{"formula": "MnAl2Se3S", "sg": "P1, no. 1", "xc": "r2SCAN", "mean phonon frequency (Mn) [cm-1]": 160, "mean phonon frequency (Al) [cm-1]": 316, "mean phonon frequency (Se) [cm-1]": 146, "mean phonon frequency (S) [cm-1]": 249}
{"formula": "SrMn2P2", "sg": "I4/mmm", "case": "at 300 K", "xc": "r2SCAN", "median speed (heat carriers along the worst direction) [km/s]": 1.9, "median lifetime (heat carriers along the worst direction) [ps]": 11}